Crystal  Symmetry  Case  Method  Result
YAl2  Fd-3m  on the lattice of LuAl2  AM05  density of electronic states g(E) within roughly 0.2 eV on either side of the Fermi level 0.645 states/eV per atom
Bi₃Se₄  R3̄m  -0.8% uniaxial deformation along [112̄0]  PBE+D3(BJ)  density of electronic states g(E) within roughly 0.2 eV on either side of the Fermi level 0.392 states/eV per atom; strain energy -0.075 meV atom⁻¹; σ_uniaxial (tensile > 0) 0.067 GPa
AuGa₂  Fm3̄m  -  MS2  density of electronic states g(E) within roughly 0.2 eV on either side of the Fermi level 0.291 states/eV per atom; average band velocity magnitude at E_F 11.49 10⁵ m/s
Pd₅B  I4/mmm  -1.2% uniaxial deformation along [110]  WC  density of electronic states g(E) within roughly 0.2 eV on either side of the Fermi level 0.726 states/eV per atom
PdAuSn₈  C222  under biaxial strain of -2.25% in the (001) plane, other dimensions fixed  r2SCAN meta-GGA  density of electronic states g(E) within roughly 0.2 eV on either side of the Fermi level 0.334 states/eV per atom; average in-plane stress (tensile positive) -3.874 GPa
Ta₄MoC₅  R3̄m  ε_biax = +1.5% in the (101̄0) plane  BLYP  density of electronic states g(E) within roughly 0.2 eV on either side of the Fermi level 0.377 states/eV per atom
LuAu₂  I4/mmm  -  r2SCAN meta-GGA  density of electronic states g(E) within roughly 0.2 eV on either side of the Fermi level 0.307 states/eV per atom; average band velocity magnitude at E_F 7.551 10⁵ m/s
AgAu  R3̄m  -  r2SCAN meta-GGA  density of electronic states g(E) within roughly 0.2 eV on either side of the Fermi level 0.258 states/eV per atom; average band velocity magnitude at E_F 14.16 10⁵ m/s